crystal & space group & system & functional & remark & result & measured \\
\hline
W3MoS4Se4 & P3m1 & - & HSE06@PBE & - & calculated widest gap in the density of states around E$_{F}$ 1.160 eV; calculated electronic gap between occupied and empty levels 1.160 eV & - \\
AlNaSi & - & film, in (100) orientation,, thickness: approx. 8 Å & LDA & - & a 4.069 Å; lattice constant b 7.187 Å; mean distance to the closest neighbouring atom 2.656 Å; z$_{max}$ − z$_{min}$ of the atomic positions 6.075 Å & - \\
ReZrSi & P-62m & (10-10) facet, film thickness 18.0 Å & r2SCAN & - & work function 4.0 eV & - \\
GaAl6 & R-3m & Pb substituting for Al (site 2 of 3), 1 in 24 & PBE & doubtful: it includes the strain energy of another functional's geometry & energy of substitution 1.8 eV & - \\
ZrO2 & P42/nmc & (101) surface, 5.9 Å film & rigid-ion Morse (force field) & doubtful: this method may have relaxed the cell to another structure than the given one & surface formation energy 1.6 J/m² & ZrO2 (tetragonal, P42/nmc): mean surface energy 0.9 J/m² (powder, nanostructure, surface enthalpy, nanocrystalline, area from XRD crystallite size, oxide melt solution calorimetry) \\
CsCl-type AlRh & - & Rh-site Ir (IrRh), 1/16 substitution & WC & - & DOS near E$_{F}$ (about ±0.4 eV) 0.302 states/eV per atom & - \\
RbMnTe2 & I-4m2 & (100) surface, 8.6 Å film & PBEsol & doubtful & near-E$_{F}$ spin polarization 71.45 % & - \\
Mo$_{2}$Nb & Fmmm & - & PET-OMAD-S (machine-learned potential) & - & volume per atom 16 Å³ per atom & - \\